DFT results

Q: What does r2SCAN+SOC give for PtTa (space group Pmma) (uniaxial strain ∥ [001]: +2%)?
A: The near-Fermi-level density of states (DOS, window half-width ≈ 0.2 eV) is 0.783 states/eV per atom, the Fermi-surface average of v_F is 3.786 10⁵ m/s, the E_strain is 6.883 meV atom⁻¹ and the axial stress under uniaxial loading (tensile positive) is 6.624 GPa.

Task: estimate the r²SCAN result for CuPdSr₂ (space group R3m) (ε_biax = -1% in the (112̄0) plane).
Answer: near-Fermi-level density of states (DOS, window half-width ≈ 0.2 eV) 0.647 states/eV per atom, Fermi-surface average of v_F 4.908 10⁵ m/s, E_strain 0.998 meV atom⁻¹ and half-trace of the in-plane stress tensor (compression negative) -0.479 GPa